Calculated properties

According to r²SCAN, HgMgRb₂F₆ (space group Fm3̄m, No. 225) has a lowest optical phonon at the zone centre (negative if imaginary) of 56.24 cm⁻¹.
At the rev-vdW-DF2 level, rock-salt SnSe (space group Fm3̄m, No. 225) (rock-salt (B1) input geometry) shows a density of 6.012 g/cm³, a mean distance to the nearest neighbour of 3.011 Å, a lattice constant a of 6.022 Å and a shortest distance from Sn to another atom of 3.011 Å. In the lab, it shows a = 6.02 Å (cF8). In the lab, SnSe (orthorhombic, Pnma) shows a density of 6.179 g/cm³ (300 K).
At the BEEF-vdW level, Nb4VRh5 (space group P4/mmm) shows a density of states within about 0.2 eV of the Fermi level of 0.926 states/eV per atom.
According to GFN1-xTB (tight binding), Cu₇Zn (space group Fm3̄m, No. 225) has a shear modulus (Hill average) of 12.75 GPa, a Young's modulus (Hill average) of 35.78 GPa, an elastic constant C11 of 73.57 GPa, an elastic constant C12 of 56.10 GPa, an elastic constant C44 of 16.42 GPa and a Poisson's ratio (Hill average) of 0.404.
At the BEEF-vdW level, MoSrS₃ (space group Pm3̄m, No. 221) (under 1.5 GPa pressure) shows a density of states within about 0.2 eV of the Fermi level of 0.551 states/eV per atom.
According to rMS-RPBEl, VRb₂Cl₂Br₄ (space group I4/mmm, No. 139) (↑↑ spin arrangement) has a largest spin moment on one atom of 1.062 μB.
At the mBEEF level, AlKSiO₄ (space group I4̄, No. 82) (under biaxial strain of -0.5% in the (001) plane) shows a computed band gap of 5.4 eV.
According to PBEsol, PdCuN₂ (space group I4̄2d, No. 122) has a density of states within about 0.2 eV of the Fermi level of 0.672 states/eV per atom.
According to HSE06, GaRhPu (space group P6̄2m, No. 189) (remark: not the ground state) has a volume of 20 Å³ per atom.
At the PBEsol level, SnPbSTe (space group P2₁/m, No. 11) shows a volume of 28 Å³ per atom.
At the HSE06+D3(BJ) level, HgN₆ (space group P2₁/c, No. 14) (under biaxial strain of -0.75% in the (100) plane) shows a computed band gap of 3.7 eV.
According to PBEsol, NaCdF3 (space group R3c) (-1% uniaxial strain along [11-20]) has an onset of strong absorption (10 per μm) of 4.841 eV, a reflectance at 589 nm of 4.413 %, a refractive index at 589 nm of 1.532, an extinction coefficient at 589 nm of 0.000, a refractive index at 193 nm of 1.623 and an extinction coefficient at 193 nm of 0.486.